Simulation summary

rev-vdW-DF2 run on Si/Ti-terminated (131) surface of C54-type TiSi₂ containing one O-on-Ti point defect 4.6 Å deep, a < b < c setting, O relaxes off-site finished: height of O above the clean surface's top atoms = -4.41 Å, displacement of O from the lattice site = 1.45 Å, distance from O to the nearest Si = 1.76 Å, distance from O to the nearest Ti = 2.08 Å, Bader charge of O = -1.58 e, largest displacement of a host atom = 0.36 Å
rev-vdW-DF2 run on adatom of oxygen on the (111)-oriented rhodium surface, 1.8 oxygen atoms per square nanometre, energetically most favourable site finished: height of O above the clean surface's top atoms = 1.28 Å, distance from O to the nearest Rh = 1.99 Å, Bader charge of O = -0.73 e
rev-vdW-DF2 run on subsurface interstitial O under the Ni/Si-terminated NiSi(111) surface, axes b < a < c, the most weakly bound atom of an adsorbed layer of 5.2 O atoms/nm² (4 per cell), with the others left on the surface, most stable site 2.15 to 4.3 Å deep (remark: the layer reconstructs the surface, and other reconstructions may be lower) finished: height of O above the clean surface's top atoms = -3.23 Å, distance from O to the nearest Si = 1.77 Å, distance from O to the nearest Ni = 2.04 Å, distance from O to the nearest other O of the layer = 4.72 Å, Bader charge of O = -1.64 e
rev-vdW-DF2 run on O substituting for one Ti atom at a depth of 5.1 Å in Si/Ti-terminated Ti₅Si₃(0001), relaxed O position: off-site (remark: metastable, as the impurity lies lower away from the site) finished: height of O above the clean surface's top atoms = -6.50 Å, displacement of O from the lattice site = 2.39 Å, distance from O to the nearest Ti = 2.07 Å, Bader charge of O = -1.32 e, largest displacement of a host atom = 0.15 Å
rev-vdW-DF2 run on transition state for diffusion of O into the ferromagnetic Ni(111) surface, 2.1 × 10¹⁴ O atoms/cm², between the preferred subsurface site in the top 2.15 Å and the preferred site 2.15–4.3 Å deep finished: height of O above the clean surface's top atoms = -1.80 Å, distance from O to the nearest Ni = 1.73 Å, Bader charge of O = -0.90 e, change in the slab's magnetic moment = -0.9 μB
rev-vdW-DF2 run on subsurface interstitial O under the Si-terminated MnP-type RhSi(011) surface, axes b < a < c, 1.3 O atoms/nm², most stable site 2.15 to 4.3 Å deep (remark: a whole plane shifted sideways, so it may depend on the slab's size) finished: height of O above the clean surface's top atoms = -3.08 Å, distance from O to the nearest Si = 1.69 Å, Bader charge of O = -1.51 e
rev-vdW-DF2 run on atomic O on the Si-terminated CoSi2(111) surface, the most weakly bound atom of an adsorbed layer of 4.0 O atoms/nm² (2 per cell), with the others left on the surface, most stable site finished: height of O above the clean surface's top atoms = 1.10 Å, distance from O to the nearest Si = 1.75 Å, distance from O to the nearest Co = 2.12 Å, distance from O to the nearest other O of the layer = 2.84 Å, Bader charge of O = -1.47 e
rev-vdW-DF2 run on O absorbed interstitially just under the (110) surface of Cu, energetically most favourable site 2.15–4.3 Å into the slab, at 1.8 O atoms per square nanometre finished: height of O above the clean surface's top atoms = -3.66 Å, distance from O to the nearest Cu = 1.97 Å, Bader charge of O = -1.08 e
rev-vdW-DF2 run on O in place of one Al atom 2.2 Å below the Al/Ir-terminated IrAl(110) surface, O relaxes off the site (remark: metastable, as the impurity lies over 1 eV lower away from the site) finished: height of O above the clean surface's top atoms = -1.85 Å, displacement of O from the lattice site = 1.47 Å, distance from O to the nearest Al = 1.83 Å, distance from O to the nearest Ir = 1.98 Å, Bader charge of O = -1.05 e, largest displacement of a host atom = 0.39 Å
rev-vdW-DF2 run on TS for inward diffusion of O at Si-terminated IrSi(011), axes b < a < c, 1.3 O atoms/nm², between its most stable site up to 2.15 Å deep and that 2.15 to 4.3 Å deep finished: height of O above the clean surface's top atoms = -2.91 Å, distance from O to the nearest Si = 1.75 Å, distance from O to the nearest Ir = 2.06 Å, Bader charge of O = -1.47 e
rev-vdW-DF2 run on the transition state for diffusion of O into the Al/Sc-terminated Al3Sc(111) surface, 1.1 O atoms/nm², between its most stable site up to 2.15 Å deep and that 2.15 to 4.3 Å deep finished: height of O above the clean surface's top atoms = -2.79 Å, distance from O to the nearest Al = 1.83 Å, distance from O to the nearest Sc = 2.12 Å, Bader charge of O = -1.77 e
rev-vdW-DF2 run on O substituting for one Ir atom 0.7 Å beneath the stepped Ir(211) surface, relaxed O position: off-site (remark: metastable, as the impurity lies over 1 eV lower away from the site) finished: height of O above the clean surface's top atoms = 0.21 Å, displacement of O from the lattice site = 2.07 Å, distance from O to the nearest Ir = 1.92 Å, Bader charge of O = -0.69 e, largest displacement of a host atom = 0.12 Å
rev-vdW-DF2 run on O substituting for one Ni atom at a depth of 4.2 Å in Al/Ni-terminated NiAl(110), relaxed O position: off-site finished: height of O above the clean surface's top atoms = -4.17 Å, displacement of O from the lattice site = 1.18 Å, distance from O to the nearest Al = 1.99 Å, distance from O to the nearest Ni = 2.00 Å, Bader charge of O = -1.70 e, largest displacement of a host atom = 0.30 Å
rev-vdW-DF2 run on O substituting for one Zr atom at a depth of 4.6 Å in Si-terminated ZrSi₂(021), axes c < a < b, O relaxes off the site finished: height of O above the clean surface's top atoms = -4.05 Å, displacement of O from the lattice site = 1.62 Å, distance from O to the nearest Si = 1.71 Å, Bader charge of O = -1.59 e, largest displacement of a host atom = 0.34 Å
rev-vdW-DF2 run on O in place of one Si atom 0.6 Å below the Si-terminated hexagonal MoSi2(10-11) surface, O relaxes off the site (remark: metastable, as the impurity lies lower away from the site) finished: height of O above the clean surface's top atoms = 0.30 Å, displacement of O from the lattice site = 2.28 Å, distance from O to the nearest Si = 1.71 Å, Bader charge of O = -1.57 e, largest displacement of a host atom = 0.27 Å
rev-vdW-DF2 run on O in place of one Al atom 4.0 Å below the Al-terminated Al3Ta(110) surface, O relaxes off the site finished: height of O above the clean surface's top atoms = -2.82 Å, displacement of O from the lattice site = 1.63 Å, distance from O to the nearest Al = 1.96 Å, distance from O to the nearest Ta = 2.01 Å, Bader charge of O = -1.42 e, largest displacement of a host atom = 0.36 Å
rev-vdW-DF2 run on O_ad on Al₃Ti(110) (Al termination), weakest-bound of 4 O_ads per cell (5.7 nm⁻²), lowest-energy site, the rest coadsorbed (remark: metastable, as a structure with another adatom moved lies lower) finished: height of O above the clean surface's top atoms = 0.50 Å, distance from O to the nearest Al = 1.80 Å, distance from O to the nearest other O of the layer = 2.73 Å, Bader charge of O = -1.73 e
rev-vdW-DF2 run on W(110) slab with a single O-for-W substitution at 2.2 Å depth, relaxed O position: off-site finished: height of O above the clean surface's top atoms = -1.24 Å, displacement of O from the lattice site = 1.31 Å, distance from O to the nearest W = 2.10 Å, Bader charge of O = -1.17 e, largest displacement of a host atom = 0.29 Å
rev-vdW-DF2 run on O substituted for one Ta atom 3.3 Å beneath the N-terminated (101̄1) surface of ε-TaN, relaxed O position: off-site (remark: metastable, as the impurity lies over 1 eV lower away from the site) finished: height of O above the clean surface's top atoms = -2.67 Å, displacement of O from the lattice site = 1.79 Å, distance from O to the nearest Ta = 1.92 Å, Bader charge of O = -1.08 e, largest displacement of a host atom = 0.25 Å